{"formula": "a-HfO₂ with OH coverage of 6.7 nm⁻²", "case": "O atom (in a molecule with no bond to the surface; bonded to S; one of 2 alike) of intact adsorbed MeSO3H, adsorbed at a surface density of 0.84 × 10¹⁴ per cm²", "xc": "PBEsol ΔSCF on r2SCAN+rVV10 geometries", "remark": "its lab check passed, but had no case like this; one small patch, and a learned potential made the glass; at best metastable, as a reacted form is lower", "BE(O 1s) relative to E_vac of the surface prior to adsorption (single-line experimental calibration) [eV]": 536.79, "O 1s relative binding energy (substrate line set to zero) [eV]": 2.28}